Computed values

SevenNet-l3i5 (machine-learned potential) gives ScInGa2S6 in P-3m1 an elastic constant C44 of 35.06 GPa, a Poisson's ratio (Hill average) of 0.367, a longitudinal speed of sound in a polycrystal of 5.200 km/s, a transverse speed of sound in a polycrystal of 2.380 km/s and an elastic Debye temperature of 287.8 K.
MACE-MPA-0 (machine-learned potential) gives LaB12Pb in P4/mmm an elastic constant C44 of 66.71 GPa.
MACE-MPA-0 (machine-learned potential) gives DyYN2 in P4/mmm an elastic constant C44 of 123.1 GPa, a Poisson's ratio (Hill average) of 0.200, a longitudinal speed of sound in a polycrystal of 6.390 km/s, a transverse speed of sound in a polycrystal of 3.912 km/s and an elastic Debye temperature of 523.7 K.
PET-MAD-S 1.6 (machine-learned potential) predicts that GaAl2As3 in P3m1 (lattice fixed to that of GaAl2P3) has an elastic constant C44 of 35.44 GPa.
When Au (Fm-3m) is measured, the C44 is 43.6 GPa (fcc, single crystal). DFT (PBE) gives Au in Fm-3m an elastic constant C44 of 27.94 GPa.
PET-OMAD-S (machine-learned potential) predicts that LiZnH2 in P4/mmm has an elastic constant C44 of 31.25 GPa, a Poisson's ratio (Hill average) of 0.291, a longitudinal speed of sound in a polycrystal of 4.859 km/s, a transverse speed of sound in a polycrystal of 2.636 km/s and an elastic Debye temperature of 421.6 K.
MACE-MPA-0 (machine-learned potential) predicts that Mn3Co6Ga2Ge in P-3m1 has an elastic constant C44 of 78.64 GPa.
PET-OMAD-S (machine-learned potential) predicts that BeHg3S3Se in R3m has an elastic constant C44 of 15.54 GPa, a Poisson's ratio (Hill average) of 0.384, a longitudinal speed of sound in a polycrystal of 3.323 km/s, a transverse speed of sound in a polycrystal of 1.440 km/s and an elastic Debye temperature of 170.2 K.